Computed values

Task: estimate the DFT-r2SCAN result for MgAl₃B₈ (P6/mmm, hexagonal) (nonmagnetic calculation).
Answer: G-modulus 131 GPa and E-modulus 320 GPa

Task: estimate the DFT-r2SCAN result for ZnGeTeO₆ (P4₂nm, tetragonal).
Answer: G-modulus 105 GPa and E-modulus 269 GPa

Task: estimate the r2SCAN+rVV10 result for In4Te7Se3 (P2/m).
Answer: G-modulus 12 GPa and E-modulus 29 GPa

Q: What does r2SCAN+rVV10 give for α-TiNBr (Pmmn)?
A: The G-modulus is 35 GPa and the E-modulus is 86 GPa.